r2SCAN predicts that monoclinic CdPd10Zn (space group C2/m, monoclinic) has a density of states within about 0.4 eV of the Fermi energy of 1.094 states/eV per atom.

PBEsol gives NbGa (space group Cmcm) a density of states within about 0.2 eV of the Fermi energy of 0.265 states/eV per atom, an avg. Fermi velocity vF of 4.519 10⁵ m/s, a Voigt–Reuss–Hill shear modulus of 80.69 GPa, a Hill-averaged Young's modulus of 209.2 GPa, a Poisson's ratio (Voigt–Reuss–Hill average) of 0.296 and an isotropic aggregate VP of 5.774 km s⁻¹.

AM05 predicts that hexagonal LaPPd (space group P63/mmc, hexagonal) has a density of states within about 0.2 eV of the Fermi energy of 0.357 states/eV per atom.

mBJ gives monoclinic Cd2HgMgSeTe3 (space group Cm, monoclinic) an electron effective mass of 0.15 m0.

r2SCAN+rVV10 gives Sn2TiS6 (space group C2/m) (on the lattice of Sn2TiSe6) a calculated direct band gap of 0.666 eV.

PBEsol predicts that rhombohedral BaCaO6Ti2 (space group R3, rhombohedral) (remark: doubtful) has an electron effective mass of 3.76 m0.

HSE06 predicts that tetragonal NiSi2Zr (space group P4mm, tetragonal) has a density of states within about 0.4 eV of the Fermi energy of 0.271 states/eV per atom and a highest zone-center phonon frequency of the computed cell of 355.0 1/cm.

LDA (VWN) gives orthorhombic C3Hf2NNb2 (space group Pmmm, orthorhombic) a calculated bandgap of 0.0 eV.